Calculated properties

Q: What does optB88-vdW//r2SCAN+rVV10 give for RuO4 adsorbed on a full inhibitor layer of butylphosphonic acid (bound by BuPO3H2 + OH* → PC4H10O3* + H2O; 3.4 per nm²), less one molecule per cell, on amorphous SiO2 with 4.1 OH per nm² (1.45 nm² cell) (remark: not checked against measurements; one patch of a glass that a learned potential made; the slab has a lower form)?
A: The energy change on adsorption of the intact molecule (negative if bound) is -0.78 eV.

Q: What does RPBE//r2SCAN+rVV10 give for H2 adsorbed on a full inhibitor layer of hexafluoroacetylacetone (enol) (bound by Hhfac → C5HO2F6* + ½ H2; 2.5 per nm²) on bare (0001) face of ruthenium (slab cell with a surface area of 1.57 nm²) (remark: r2SCAN+rVV10 missed its lab check on layers' densities and losses; the adsorbed molecule has a nearly broken bond)?
A: The energy change on adsorption of the intact molecule (negative if bound) is -0.13 eV.